| Crystal | System | Method | Displacement of the As atom from the lattice site (charge +4) [Å] |
|---|---|---|---|
| fluorite CaF2 | As-on-F substitution | DD-RSH-CAM | 2.06 |